{"formula": "AlTaO₄", "sg": "Pbcn, no. 60", "case": "(001) slab", "xc": "DFT (r2SCAN)", "E_vac − E_VBM [eV]": 8.13}
{"formula": "Hf₂GeO₆", "sg": "P4₂/mnm, no. 136", "case": "(110) slab", "xc": "DFT (r2SCAN)", "E_vac − E_VBM [eV]": 7.78}
{"formula": "Sn₅TeS₄", "sg": "Cmc2₁, no. 36", "case": "(010) slab", "xc": "DFT (r2SCAN)", "E_vac − E_VBM [eV]": 4.86}
{"formula": "Al₂GeSe", "sg": "I-42d, no. 122", "case": "(110) slab", "xc": "DFT (r2SCAN)", "E_vac − E_VBM [eV]": 5.19}
{"formula": "CaTe2", "sg": "Pa-3", "case": "(100) surface", "xc": "DFT (r2SCAN)", "E_vac − E_VBM [eV]": 5.41}
{"formula": "CsNi₂CoO₆", "sg": "P-31m, no. 162", "case": "(0001) slab, spin-unpolarized", "xc": "r2SCAN+U+rVV10", "E_vac − E_VBM [eV]": 3.41}
{"formula": "tetragonal BaC₂", "case": "(110) slab", "xc": "r2SCAN+rVV10", "E_vac − E_VBM [eV]": 4.41}
{"formula": "half-Heusler LiMgSb", "case": "(110) slab", "xc": "r2SCAN+rVV10", "E_vac − E_VBM [eV]": 4.62}
{"formula": "CaHf(BO3)2", "sg": "R-3", "case": "(01-12) surface", "xc": "DFT (r2SCAN)", "E_vac − E_VBM [eV]": 7.80}
{"formula": "Pb6SiO8", "sg": "P63mc", "case": "(10-10) surface", "xc": "DFT (r2SCAN)", "E_vac − E_VBM [eV]": 5.14}
{"formula": "YTa₂O₅N", "sg": "Pna2₁, no. 33", "case": "(310) slab", "xc": "DFT (r2SCAN)", "E_vac − E_VBM [eV]": 6.24}
{"formula": "LiY3MgAs4", "sg": "P2/m", "case": "(001) surface", "xc": "r2SCAN+rVV10", "E_vac − E_VBM [eV]": 3.07}
{"formula": "MgNiO2", "sg": "R-3m", "case": "(10-14) surface", "xc": "r2SCAN+U", "E_vac − E_VBM [eV]": 4.97}
{"formula": "WTeI", "sg": "F-43m, no. 216", "case": "(100) slab", "xc": "r2SCAN+rVV10", "E_vac − E_VBM [eV]": 4.72}
{"formula": "Na2CS3", "sg": "C2/c", "case": "(10-2) surface", "xc": "DFT (r2SCAN)", "E_vac − E_VBM [eV]": 5.07}
{"formula": "thortveitite (Sc₂Si₂O₇)", "sg": "C2/m, no. 12", "case": "(110) slab", "xc": "DFT (r2SCAN)", "E_vac − E_VBM [eV]": 7.48}